compound; functional; remark; result
dissociation of adsorbed PF2 into adsorbed PF and an adsorbed F atom on Ni-terminated δ-Ni2Si(100) (axes b < a < c); RPBE//rev-vdW-DF2; not checked against measurements; reaction energy (each species adsorbed separately) -0.09 eV
CO adsorbed on Al/Co-terminated CoAl(110); RPBE//rev-vdW-DF2; the same calculation in rev-vdW-DF2 missed its lab check; "adsorption energy (negative if bound) -1.90 eV; formation energy (against CH4(g), H2O(g) and H2(g)) 0.82 eV"